{"formula": "BaCaMgP₂", "sg": "Cmc2₁, #36", "case": "free carriers (electrons)", "xc": "r2SCAN + spin-orbit coupling", "Seebeck coefficient at 900 K and a carrier concentration of 1e+18 cm⁻³ [μV/K]": -561, "Seebeck coefficient at 900 K and a carrier concentration of 1e+19 cm⁻³ [μV/K]": -371, "Seebeck coefficient at 900 K and a carrier concentration of 1e+20 cm⁻³ [μV/K]": -194, "Seebeck coefficient at 900 K and a carrier concentration of 1e+21 cm⁻³ [μV/K]": -92}
{"formula": "BaZn(CO3)F2", "sg": "P63/m", "case": "holes", "xc": "r2SCAN + spin-orbit coupling", "remark": "The holes are so heavy that they may hop rather than move in bands, which the calculation assumes", "Seebeck coefficient at 900 K and a carrier concentration of 1e+18 cm⁻³ [μV/K]": 864, "Seebeck coefficient at 900 K and a carrier concentration of 1e+19 cm⁻³ [μV/K]": 666, "Seebeck coefficient at 900 K and a carrier concentration of 1e+20 cm⁻³ [μV/K]": 467, "Seebeck coefficient at 900 K and a carrier concentration of 1e+21 cm⁻³ [μV/K]": 265}